crystal & space group & system & functional & result \\
\hline
HfZrS$_2$Se$_2$ & Cm & - & PBE+D3(BJ) & volume 23.0 Å³ per atom \\
Na$_3$AlGeSe & Cc & neutral V$_\text{Al}$, 24-atom host supercell & PBEsol & mean outward shift of the defect site's first shell of neighbours -0.094 Å; largest shift of a host atom 1.018 Å \\
Pb$_5$Sn$_2$S$_4$Se$_3$ & C2 & neutral H$_\text{i}$, 28-atom supercell, referenced to the pure elements & PET-OMat-S (machine-learned potential) & formation energy 1.41 eV \\
ZrGe$_3$O$_8$ & Immm & Nb$_\text{Ge}$ (site 2 of 2), substitution level 1/6 & r²SCAN & substitution energy -2.89 eV \\